First-principles data

GaN (gallium mononitride), complex formed by a Mn-for-Ga substitution and a Ge-for-Ga substitution, +1 charge state, S = 2, near-C1 symmetry by DD-PBE0 on HSE06 geometries => total spin-up minus spin-down population of the Ga atoms 0.10 electrons, total spin-up minus spin-down population of the Ge atoms 0.01 electrons, total spin-up minus spin-down population of the Mn atoms 3.77 electrons, total spin-up minus spin-down population of the N atoms 0.12 electrons
beta-Ga2O3 (space group C2/m), N on O's site next to Zn on Ga's site, charge +2, spin 1, on the Ga site with 4 O at a mean 1.84 Å and the O site with 3 Ga at a mean 1.91 Å, about C1 symmetry by PBEsol on HSE06 geometries (remark: the ground state is unsure) => total spin-up minus spin-down population of the Ga atoms 0.07 electrons, total spin-up minus spin-down population of the N atoms 1.21 electrons, total spin-up minus spin-down population of the O atoms 0.67 electrons, total spin-up minus spin-down population of the Zn atoms 0.06 electrons